According to WC, an isolated sheet of MoReSe4 (+0.75% uniaxial strain along a shortest lattice vector) has an average DOS within approximately ±0.2 eV of the Fermi level of 0.499 states/eV per atom.
At the HSE03 level, CoNiTi2O6 [R3] (+3.6% uniaxial strain along [0001]) (remark: not the ground state) shows a largest single-site spin moment (m_max) of 2.595 μB.
At the PET-MAD-S 1.6 (machine-learned potential) level, α-Al2S3 [P61] (+2% biaxial strain in the (0001) plane, other dimensions held) shows an E_strained − E_unstrained of 4.442 meV per atom and a mean in-plane normal stress in the tension-positive convention of 1.559 GPa.
According to PET-OMAD-S (machine-learned potential), rubidium-intercalated graphite (RbC8) has an E_f of -0.07 eV atom⁻¹. In experiments on RbC8 (Fddd), the formation enthalpy is -48.5 kJ/mol (from graphite and excess metal).